DFT results

| compound | space group | theory | SCPH stabilisation temperature with a machine-learned force field corrected to the r2SCAN level [K] | σ^A (300 K, SCPH, r2SCAN-corrected MLIP, no zero-point motion) | SCPH static frequency of the lowest cell-doubling phonon at 300 K with an r2SCAN-corrected MLIP [1/cm] | lowest static optical phonon frequency at Γ (SCPH, r²SCAN-corrected potential, 300 K) [1/cm] | static ω of the lowest optical phonon at Γ (if polar, T = 300 K, SCPH, r²SCAN-corrected ML potential) [1/cm] | lowest static phonon frequency in the supercell at 300 K (SCPH, r2SCAN-corrected potential) [1/cm] |
|---|---|---|---|---|---|---|---|---|
| GeSi | P21 | self-consistent phonons (a learned potential corrected by r2SCAN, on DFT's structure as the potential relaxed it when warm) | 0.0 | 0.14 | 51 | 83 | 83 | 51 |
| Cu2 Mg1 S3 Se1 Si1 | Cm | self-consistent phonons (a learned potential corrected by r2SCAN, on DFT's structure as the potential relaxed it when warm) | 0.0 | 0.26 | 51 | 74 | 74 | 43 |